Simulation summary

An O atom (bonded to 1 In and 2 Ga; 3.21 Å from the defect) at interstitial H (charge -1; as a hydroxyl; nearest metals Zn at 2.2 Å, Zn at 2.4 Å, In at 2.8 Å, Ga at 2.9 Å and Zn at 3.1 Å) in InGaZnO4 (amorphous) was studied in r²SCAN (remark: not checked against measurements; a learned potential made the glass; metals trap two of the electrons, and in HSE06 such forms are almost never as stable as charge +1; includes a lasting rearrangement of the glass; without the cell's charged background, about 0.2 eV higher per unit of positive charge; with the core hole its sign may differ), where its initial-state O 1s binding-energy shift (relative to its element's mean in the defect-free film) equals 0.60 eV and its initial-state O 1s binding-energy shift (relative to the same atom without the defect) equals 0.60 eV.